Simulation summary

GaPdMg(100) surface (Pnma, #62), thickness t = 11.6 Å by r²SCAN → density of states within about 0.2 eV of the Fermi level 0.391 states/eV per atom
V3Si2(100) surface (P4/mbm, #127), thickness t = 6.3 Å by r²SCAN → surface energy 2.84 J/m²
RuLi2Br6 (R-3, #148) by HLE16 → largest spin moment on one atom 1.655 μB
Mg4AgGa5 (P4/mmm), (101) surface, 11.9 Å film by LDA → density of states within about 0.2 eV of the Fermi level 0.323 states/eV per atom
Ga4In2As3Sb3 (P31m, #157) by PBEsol → volume 27.3 Å³ per atom
ZnCd5S4Se2 (P3m1, #156) by DD-RSH-CAM → theoretical widest gap near the Fermi level 1.961 eV, theoretical gap between filled and empty levels 1.961 eV
NiPd2SiGe3 (Cm, #8) by HSE06 (remark: doubtful: it includes the strain energy of another functional's geometry) → formation energy -0.30 eV per atom
AgAu4Ni(101) surface (P4/mmm, #123), thickness t = 11.1 Å by mBEEF (remark: doubtful: it includes the strain energy of another functional's geometry) → surface energy 1.05 J/m²
BiCr4Se8 (R-3m, #166), neutral boron in an interstitial position, 26-atom supercell, elemental reference states by PBEsol → formation energy 1.38 eV
NiCu2SiO5 (C2/m, #12) by r²SCAN → mean distance from Si to its 4 nearest neighbours 1.640 Å
AlPtTh (P31m, #157), neutral platinum monovacancy (6-fold site), 54-atom supercell, elemental reference states by PET-OMat-S (machine-learned potential) → formation energy 4.17 eV
Sn3ZnZr5 (P63/mcm, #193), indium replacing tin, 1 in every 12 substituted by PBEsol → density of states within about 0.4 eV of the Fermi level 0.740 states/eV per atom
ZrHfSSe3 (P2/m, #10), neutral interstitial hafnium, 24-atom supercell, elemental reference states by PET-OMat-S+D3(BJ) (machine-learned potential) → formation energy -1.72 eV
InCuAgAu2(11-20) surface (R3m, #160), thickness t = 7.4 Å by r²SCAN → surface energy 0.71 J/m²
Al2GaAsSb2 (I-4m2, #119) by PBEsol+D3(BJ) → mean electron effective mass 0.05 electron masses
Pt5Mn (Cmmm, #65) by PBEsol → lattice constant a 3.879 Å, lattice constant b 11.68 Å, lattice constant c 3.894 Å, density 19.40 g/cm³, mean distance to the nearest neighbour 2.713 Å, shortest distance between two atoms 2.697 Å